{"formula": "Pt5Ni3Si8", "sg": "Pm", "case": "at 4.5 GPa", "xc": "PBEsol", "density of states within about 0.4 eV of the Fermi energy [states/eV per atom]": 0.279}
{"formula": "CSi2", "sg": "C2/m", "xc": "AM05", "density of states within about 0.4 eV of the Fermi energy [states/eV per atom]": 0.292}